Computed values

Task: estimate the GGA-PBEsol result for Fe1 Hf2 Mo3 (space group R-3m, rhombohedral).
Answer: density 11.75 g/cm³, mean distance to the nearest neighbour 2.741 Å, lattice constant a 5.182 Å, lattice constant c 12.78 Å and mean distance from the Mo site to its 6 nearest neighbours 2.595 Å

Q: What does HSE06 give for Al1 B6 P7 (space group R3, rhombohedral)?
A: The density is 2.896 g/cm³, the mean distance to the nearest neighbour is 1.984 Å, the lattice constant a is 8.706 Å, the lattice constant c is 8.089 Å and the mean distance from the P site to its first shell of neighbours is 1.977 Å.

Q: What does r²SCAN give for Mg1 Zn1 Zr1 (space group P4/nmm, tetragonal)?
A: The density is 5.134 g/cm³, the mean distance to the nearest neighbour is 2.856 Å, the lattice constant a is 3.121 Å, the lattice constant c is 12.02 Å and the mean distance from the Zr site to its 13 nearest neighbours is 3.143 Å.

Task: estimate the GGA-PBEsol result for La1 Li1 O2 (space group P4/nmm, tetragonal).
Answer: density 5.196 g/cm³, mean distance to the nearest neighbour 2.157 Å, lattice constant a 3.515 Å, lattice constant c 9.203 Å and mean distance from the La site to its first shell of neighbours 2.126 Å

Q: What does r²SCAN give for C2 Hf2 N1 Ta1 (space group Imm2, orthorhombic)?
A: The density is 13.58 g/cm³, the mean distance to the nearest neighbour is 2.242 Å, the lattice constant a is 3.223 Å, the lattice constant b is 4.519 Å, the lattice constant c is 9.673 Å and the mean distance from the Ta site to its 6 nearest neighbours is 2.261 Å.

Q: What does r²SCAN give for Sc1 Zn4 Zr1 (space group P6₃mc, hexagonal)?
A: The density is 6.683 g/cm³, the mean distance to the nearest neighbour is 2.702 Å, the lattice constant a is 5.224 Å, the lattice constant c is 8.361 Å and the mean distance from the Zr site to its 16 nearest neighbours is 3.072 Å.

Q: What does r²SCAN give for Ge2 Mo2 W1 (space group P4/mbm, tetragonal)?
A: The density is 11.40 g/cm³, the mean distance to the nearest neighbour is 2.564 Å, the lattice constant a is 6.829 Å, the lattice constant c is 3.256 Å and the mean distance from the Mo site to its 6 nearest neighbours is 2.585 Å.

Q: What does GGA-PBEsol give for As1 Bi1 Sn6 (space group R3m, rhombohedral)?
A: The density is 7.562 g/cm³, the mean distance to the nearest neighbour is 2.893 Å, the lattice constant a is 8.644 Å, the lattice constant c is 10.14 Å and the mean distance from the Sn site to its 6 nearest neighbours is 3.089 Å.

Task: estimate the r²SCAN result for Cu1 Nb3 (space group Pm-3n, cubic).
Answer: density 8.559 g/cm³, mean distance to the nearest neighbour 2.626 Å, lattice constant a 5.102 Å and mean distance from the Cu site to its 12 nearest neighbours 2.852 Å

Q: What does GGA-PBEsol give for RhFeP2 (space group P21/m)?
A: The density is 7.479 g/cm³, the mean distance to the nearest neighbour is 2.242 Å, the lattice constant a is 5.197 Å, the lattice constant b is 3.302 Å, the lattice constant c is 5.712 Å and the β of the conventional cell is 90.54 °.

Task: estimate the r²SCAN result for ordered ZnS₀.₅Se₀.₂₅Te₀.₂₅ (space group P4/mmm, tetragonal).
Answer: density 5.848 g/cm³, mean distance to the nearest neighbour 2.568 Å, lattice constant a 3.772 Å, lattice constant c 10.62 Å and mean distance from the Zn site to its 6 nearest neighbours 2.663 Å

Task: estimate the GGA-PBEsol result for Mn2IrIn (space group F-43m).
Answer: density 11.71 g/cm³, mean distance to the nearest neighbour 2.678 Å, lattice constant a 6.184 Å and mean distance from the Ir site to its 8 nearest neighbours 2.678 Å

Q: What does r²SCAN give for Al2PAs (space group P4/mmm)?
A: The density is 3.881 g/cm³, the mean distance to the nearest neighbour is 2.573 Å, the lattice constant a is 3.639 Å, the lattice constant c is 5.164 Å and the mean distance from the Al site to its 6 nearest neighbours is 2.576 Å.

Task: estimate the GGA-PBEsol result for CdAuF5 (space group P-1).
Answer: density 5.798 g/cm³, mean distance to the nearest neighbour 1.976 Å, lattice constant a 4.179 Å, lattice constant c 5.863 Å and mean distance from the Cd site to its 6 nearest neighbours 2.236 Å

Q: What does HSE06 give for Nb1 O8 Sc2 V1 (space group I-4m2, tetragonal)?
A: The density is 4.057 g/cm³, the mean distance to the nearest neighbour is 1.822 Å, the lattice constant a is 6.833 Å, the lattice constant c is 6.343 Å and the mean distance from the Sc site to its 8 nearest neighbours is 2.279 Å.

Task: estimate the GGA-PBEsol result for Fe2Mn5 (space group Immm) (remark: doubtful).
Answer: density 8.860 g/cm³, mean distance to the nearest neighbour 2.436 Å, lattice constant a 2.437 Å, lattice constant b 3.459 Å, lattice constant c 17.18 Å and mean distance from the Mn site to its 12 nearest neighbours 2.447 Å